[RPBE] Hf diffusion along the Cu(111)/N-terminated TiN(111) coincidence interface, 4:3 coincidence cell, rotation angle 30°, TiN strained by -2.4% and -2.4% (remark: the same calculation in r2SCAN missed its lab check; an idealized interface): diffusion barrier of the Hf_CuV_Cu pair along [-101] = 3.58 eV, diffusion barrier of the Hf_CuV_Cu pair along [1-21] = 3.58 eV